r²SCAN+D3(BJ) gives Al1 Ga5 N6 (R3, No. 146) a harmonic mean of the directional hole effective masses of 0.497 m0.
PBEsol gives HfZr2TiO8 (C222) (+0.8% uniaxial strain along [001]) an E_strain of 0.356 meV atom⁻¹ and a uniaxial tensile stress (negative in compression) of 1.009 GPa.
LDA predicts that a 2D sheet of Pt1 Te1 has a work function Φ of 4.84 eV.
MACE-MPA-0+D3(BJ) (machine-learned potential) gives cesium hexabromoselenate (Fm-3m, No. 225) (-1.2% strain applied along the [111] axis) an average volume per atom of 34.8 Å³ per atom.